When orthorhombic Al2Zn (Immm, orthorhombic) is calculated with PBEsol, the N(E) within ~0.4 eV of E_F is 0.348 states/eV per atom.

When a (010)-oriented surface of orthorhombic FeCo (Amm2, orthorhombic) (6.0 Å film) is calculated with PBE, the magnetization M is 2.25 μ_B/atom.

We ran LDA on a (001)-oriented surface of Ni (5.2 Å film) and found that its surface energy γ is 2.94 J m-2. In experiments on Ni (Fm-3m), the mean surface energy is 1.81 J/m² (solid at melting point).

When a (001)-oriented surface of monoclinic Al5Cu (P2/m, monoclinic) (20.0 Å film) is calculated with EAM (force field), the surface energy γ is 0.92 J m-2.

We ran r²SCAN on monoclinic Zr3Hf5C2N6 (Pm, monoclinic) and found that its formation enthalpy is -1.81 eV per atom.

We ran r²SCAN+rVV10 on a neutral missing Sn atom (v_Sn) (site 2 of 2) in trigonal ordered Sn0.25Ge0.75 (P3m1, trigonal) (32-atom cell) (remark: doubtful) and found that its N(E) within ~0.4 eV of E_F is 0.219 states/eV per atom.

We ran PBEsol on a (010)-oriented surface of monoclinic Fe2GeS2Se (Pc, monoclinic) (16.9 Å film) (remark: doubtful) and found that its surface energy γ is 1.40 J m-2.

When a nanosheet of SnGeBi4Se8 is calculated with r²SCAN (remark: doubtful), the E_vac − E_CBM is 5.63 eV.